Simulation summary

| Formula | System | Method | Remark | ⁶⁷Zn quadrupolar coupling constant C_Q [MHz] |
|---|---|---|---|---|
| amorphous Ga-Zn-O with Ga:Zn = 1:2 | Zn atom (bonded to 4 O; 3.40 Å from the defect) at interstitial H (charge -1; as a hydroxyl; nearest metals Zn at 2.2 Å, Zn at 2.4 Å, Zn at 2.4 Å, Zn at 2.4 Å and Zn at 2.7 Å) | HSE06 on r²SCAN geometries | such values missed their lab check; a learned potential made the glass; metals trap two of the electrons, and in HSE06 such forms are almost never as stable as charge +1; includes a lasting rearrangement of the glass | -13.7 |